DFT results

At the PBEsol level, Cu6MoO8 in Pm-3 shows a density of states within about 0.4 eV of the Fermi level of 0.557 states/eV per atom, a spin polarisation near the Fermi level of 23.17 % and a largest spin moment on one atom of 1.187 μB.